## Ti2V2Mn2FeCo [P4mm], -1% uniaxial strain along [001]
SevenNet-0 (machine-learned potential) results
strain-induced change in total energy: 0.725 meV atom⁻¹
applied uniaxial stress (σ > 0 for tension): -1.912 GPa

## Au₂BiInO₄ [P3̄m1, No. 164]
vdW-DF-cx results
remark: doubtful: it includes the strain energy of another functional's geometry
ΔHf: -0.9 eV/atom

## ordered Si₀.₅Ge₀.₂₅Sn₀.₂₅ [P4̄m2, No. 115], ε_biax = -1.2% in the (001) plane
PBE results
strain-induced change in total energy: 2.695 meV atom⁻¹
mean biaxial stress (tension positive): -1.461 GPa

## WV₃Si₂Ge₂ [Pm, No. 6], sheared by +1.5% between the [010] and [100] axes
rev-vdW-DF2 results
D(E) averaged from about 0.2 eV below to about 0.2 eV above EF: 0.640 states/eV per atom